a free-standing (011) film of 8 cation layers cut from polar orthorhombic (Pca21) HfO2, polar axis c, in-plane lattice relaxed, with areas as cut, bare, faces named by its polarization as cut by LDA on r²SCAN+rVV10 geometries (remark: not checked against measurements; the film left that phase as it relaxed, and what it became depends on the search) => surface excess energy per unit area relative to the parent crystal, averaged over both sides 1.216 J/m², relative energy ΔE referenced to monoclinic P21/c bulk 401.0 meV per cation, vacuum level difference between the polar faces (positive minus negative) 0.00 eV
a free-standing (111) film of 5 cation layers cut from polar orthorhombic (Pca21) ZrO2, polar axis c, with 2 × (O replaced by NH) on each face per 46 Å² cell by r²SCAN on r²SCAN+rVV10 geometries (remark: not checked against measurements; includes the effect of the field from its faces' net charge) => surface excess energy per unit area, averaged over the top and bottom surfaces and referenced to the crystal and free NH3 and H2O at 0 K 2.064 J/m², E_form referenced to monoclinic P21/c bulk and free molecular NH3 and H2O at 0 K 639.4 meV per cation, formation energy per NH replacing one O of the pristine slab, using NH3 and producing H2O (negative if favorable) 1.021 eV